DFT results

## Ga2InP2Sb (space group Imm2)
DFT (PBE) results
E_form: -0.25 eV per atom

## Y2OSeTe (space group R3m)
DFT (PBE) results
hole eff. mass (directional harmonic avg.): 0.291 m_e